| crystal | symmetry | system | functional | mean atomic volume [Å³ per atom] |
|---|---|---|---|---|
| MgPb3SnS5 | R3m | -3.6% uniaxial strain along [0001] | HSE06 hybrid DFT | 24.0 |